DFT results

| crystal | case | functional | remark | s-orbital spin population in the atom's PAW sphere [electrons] | on-site p spin magnetisation within the PAW radius [electrons] | net spin of d character in the atom's projector augmented-wave sphere [electrons] |
|---|---|---|---|---|---|---|
| amorphous In-Ga mixed oxide with a molar In-to-Ga ratio of 1:2 | Ga atom (neighbours O at 1.79, 1.82 and 1.91 Å; nearest metal Ga at 2.91 Å; 1.79 Å from the defect) with the most spin in its sphere at an O vacancy (charge +1; the missing O was bonded to 3 Ga; nearest metals Ga at 1.6 Å, Ga at 1.8 Å, Ga at 2.1 Å, In at 3.1 Å and Ga at 3.6 Å) | r2SCAN | a learned potential made the glass; it may ionize in a larger cell; this form is never the stable one in HSE06 | 0.041 | 0.051 | 0.018 |
| amorphous InGaZnO4 of low density (4.75 g/cm³) | Zn atom (neighbours O at 1.89, 1.95 and 2.23 Å; nearest metal Zn at 2.74 Å; 4.93 Å from the defect) at an O vacancy holding one H (charge 0; as H on metal; the missing O was bonded to 1 In and 3 Zn; nearest metals Zn at 1.8 Å, Zn at 1.9 Å, In at 2.1 Å, Zn at 2.3 Å and Zn at 3.4 Å) | LAK on r2SCAN geometries | a learned potential made the glass; this form is never the stable one in HSE06 | 0.037 | 0.040 | 0.018 |